Calculated properties

Bi2AuY (P4/mmm)
functional: PBEsol
mean density of states in a window of roughly ±0.4 eV centred on EF: 0.465 states/eV per atom